Calculated properties

- NiPt2Zn in Pmmm, orthorhombic, magnetic ordering: ferromagnetic: LDA total magnetic moment per atom 0.21 μB/atom
- CCl4 in I-42m, tetragonal: evGW@r2SCAN calculated smallest valence-to-conduction band gap at the same k-point 9.493 eV, optical transition energy (median) 16.55 eV